Simulation summary

Calculations on trisilylamine adsorbed on Si(111), with one H on each top Si atom (intact molecule, surface coverage 0.87 nm^-2) with r2SCAN+rVV10 (remark: not checked against measurements) yield an adsorption energy (negative if bound) of -0.32 eV.
With DFT-PBEsol, we obtain for the band of the bend of NH bonded to two Si (the 3rd highest in wavenumber of 4 such; one mode per cell) at the reacting site after the step N-H* + Si(nPr)Cl3 → N-Si(nPr)Cl2* + HCl on NH2/NH-terminated β-Si3N4(0001) (6.0 NH2 nm⁻², 6.0 NH nm⁻²) (simulation cell of 1.5 nm²) (remark: not checked against measurements; the product may have lower forms) an infrared intensity (per cell, field normal to the surface) of 5.3 km/mol.